With HSE06 on r2SCAN geometries, we obtain for a Ga atom (bonded to 4 O; 3.73 Å from the defect) at an O vacancy (charge +2; the missing O was bonded to 1 In and 2 Ga; nearest metals Ga at 2.1 Å, Ga at 2.4 Å, In at 2.5 Å, Ga at 3.6 Å and Ga at 3.6 Å) in amorphous InGaO_x (In/Ga = 1/5) (remark: such values missed their lab check; a learned potential made the glass; includes a lasting rearrangement of the glass) a quadrupole interaction constant C_Q of the ⁷¹Ga nucleus of -11.0 MHz.